Calculated properties

| formula | space group | system | theory | remark | result | measured |
|---|---|---|---|---|---|---|
| β-InGaO₃ | - | - | HSE06@PBE | - | calculated VBM–CBM gap 3.38 eV | band gap 3.3 eV (β-Ga2O3 type, approximate) |
| tetragonal hafnium dioxide | - | neutral Hf interstitial (Hfᵢ), under +3% of biaxial strain in the (001) plane, 24-atom cell | GGA-PBEsol | - | largest displacement of a host atom 0.210 angstrom | - |
| PbBrI | R3m, No. 160 | sheet, 3 layers | DFT-LDA | doubtful | ionization potential (IP) 5.90 eV | - |
| Hf2S2TeSe | P-1 | - | r²SCAN+D3(BJ) | - | directional harmonic mean hole mass ⟨1/mh*⟩⁻¹ 0.318 m0; energy of mixing ΔE_mix (reference states: HfSSe and HfSTe, both in space group C2/m) 5.079 meV per atom | - |
| (11-20) ordered Cd₀.₅Hg₀.₅S₀.₅Te₀.₅ surface | R3m, No. 160 | 6.7 Å film | r²SCAN | - | ionization potential (IP) 5.60 eV | - |
| TaInSe2 | P3m1 | neutral In vacancy, 36-atom cell | GGA-PBEsol | - | average displacement of first-nearest-neighbor atoms away from the defect site -0.046 angstrom; largest displacement of a host atom 0.072 angstrom | - |
| (010) TiTaAl₄ surface | Amm2, No. 38 | 5.9 Å film | r²SCAN | - | near-Fermi-level density of states (DOS, window half-width ≈ 0.2 eV) 0.561 states/eV per atom | - |
| NaPb | P4/mmm | (110) surface, 7.1 Å film | PBE+SOC | doubtful: it includes the strain energy of another functional's geometry | surface energy 0.37 J m-2 | - |
| In2SeS | P3m1 | sheet, 2 layers | HSE | - | ionization potential (IP) 6.23 eV | - |
| TaW | Cmmm | (100) surface, 11.1 Å film | PET-OMat-S (machine-learned potential) | - | surface energy 3.28 J m-2 | - |
| (001) RuRhO₄ surface | P2₁/c, No. 14 | 7.7 Å film | MACE-MPA-0 (machine-learned potential) | - | surface energy 1.26 J m-2 | - |
| (11-20) Zr₂RuFeSe₂ surface | R3m, No. 160 | 6.3 Å film | GGA-PBE | doubtful | average nearest-neighbor distance 2.480 angstrom; film thickness measured between the outermost atomic centers 4.388 angstrom; closest atom–atom distance 2.406 angstrom | - |
| (110) CsCl-type MgY surface | - | 16.1 Å film | r²SCAN | - | workfunction 3.67 eV | - |
| CsLiS | P63/mmc | (11-20) surface, 6.4 Å film | HSE06@PBE | - | calculated VBM–CBM gap 2.76 eV | - |
| Ga₂AlAsSb₂ | Cm, No. 8 | neutral As monovacancy (V(As)) (site 2 of 2), 36-atom cell, from the pure elements | GGA-PBE | doubtful | formation enthalpy 2.81 eV | - |
| orthorhombic strontium hafnium oxide | Pnma, No. 62 | - | GGA-PBEsol | - | cell volume per atom 13.5 A^3/atom | - |